| formula | symmetry | method | mean atomic volume [Å3/atom] |
|---|---|---|---|
| MgHfAu2 | Fm-3m, cubic | DFT-r2SCAN | 18.4 |
| Sr2Zn4Ga3Si | P-4m2 | DFT-r2SCAN | 19.9 |
| CuInSn2 | R3m, rhombohedral | DFT-r2SCAN | 24.3 |
| ordered Rb0.5K0.5SnBr3 | R3, rhombohedral | r2SCAN+rVV10 | 36.5 |
| Gd2Ti2O5Te2 | I4/mmm, tetragonal | r2SCAN+rVV10 | 18.0 |
| LaZnFe2O6 | Pm | r2SCAN+U | 11.2 |
| CrTh2N3 | Immm | DFT-r2SCAN | 14.6 |
| Li2YSbS4 | Imma, orthorhombic | DFT-r2SCAN | 20.6 |